Computed values

amorphous Ga-Zn oxide (Ga:Zn = 1:1), O atom (bonded to 1 Ga and 2 Zn; to 1 Ga and 3 Zn without the defect; 2.85 Å from the defect) at interstitial H (charge -1; as H on metal; nearest metals Zn at 1.7 Å, Zn at 1.8 Å, Zn at 2.3 Å, Zn at 2.4 Å and Zn at 2.7 Å)
functional: LAK on r²SCAN geometries
remark: such values missed their lab check; a learned potential made the glass; usually not the lowest form at this charge; includes a lasting rearrangement of the glass
¹⁷O quadrupole coupling C_Q (eQV_zz/h): -3.43 MHz